Computed values

Compound	Space group	System	experiment	Theory	Result
chalcopyrite CuGaS2	-	element: Cu	-	harmonic phonons in HSE06 (as a correction to r2SCAN's)	root-mean-square displacement of Cu along one axis at 0 K by HSE06 0.0528 Å; root-mean-square displacement of Cu along one axis at 298 K by HSE06 0.120 Å
2H-NaTaS2	-	temperature: 300	-	r²SCAN	lattice thermal conductivity in its best direction at 300 K by the Boltzmann equation in r2SCAN 26.14 W/(m K); lattice thermal conductivity in r2SCAN at 300 K in the worst direction 5.68 W/(m K); ratio of the lattice thermal conductivity in r2SCAN at 300 K in the best direction to that in the worst 4.6; mean lattice thermal conductivity with one isotope of each element at 300 K by the Boltzmann equation in r2SCAN 19.43 W/(m K); mean width of the phonons, as a share of their frequency, in r2SCAN at 300 K 0.7 %; share of the lattice thermal conductivity that is tunnelling between modes at 300 K by the Boltzmann equation in r2SCAN 0.0 %
cubic Na3Sb	Fm-3m	-	Na3Sb (α, P63/mmc): band gap 1.1 eV	HSE06	calculated least direct gap 1.09 eV
AgCd2TaF6	P-31m, no. 162	-	-	r2SCAN+rVV10	calculated band gap 0.00 eV
MgSiO3 ilmenite	-	-	density 3.81 g/cm³ (ilmenite, from X-ray cell); MgSiO3 (enstatite, Pbca): band gap 8.8 eV (300 K, normal-incidence specular reflectance)	HSE06	calculated least direct gap 8.30 eV; density 3.82 g/cm³; energy above competing phases 108 meV/atom
Bi2BrCl7	Imm2, no. 44	-	-	r2SCAN+rVV10	net moment 0.00 μB/atom
Cs2KScI6	Fm-3m	-	-	r2SCAN+rVV10, averaged at 300 K	mean hole mass 1.51 mₑ
Na2CdF4	I-42d	-	-	r²SCAN	calculated least direct gap 5.15 eV
NaBaSb6	Fm-3m	wavelength: 633, thickness: 10	-	PBEsol	least plasma energy over polarisations 6.59 eV; ratio of the second-greatest to the greatest of the three principal plasma energies 1; reflectance at 633 nm 79 %; plasmonic quality −ε1/ε2 at 633 nm 1.28; lightness L* 91; redness a* 0.00
Ag2SiP2	I-42d, no. 122	-	-	r2SCAN+rVV10	net moment 0.00 μB/atom
CsCl-type YTl	Pm-3m, no. 221	-	-	r²SCAN	energy of formation -0.46 eV/atom
K2BaMgAs2	Pmc21, no. 26	-	-	r²SCAN	volume 30.6 Å³/atom
ScPdP	F-43m	-	-	r2SCAN+rVV10	density 5.74 g/cm³; energy above competing phases 221 meV/atom; cohesive energy 5.20 eV/atom
Cd5Te4Cl2	P42/nmc	-	-	G0W0 with spin-orbit coupling	calculated band gap 1.85 eV
LuOAt	Pmmn, no. 59	-	-	derived from perturbation theory for the dielectric response (r2SCAN)	birefringence within the layers 0.289
LiTaOF4	Imm2, no. 44	-	-	PBE0	volume 14.1 Å³/atom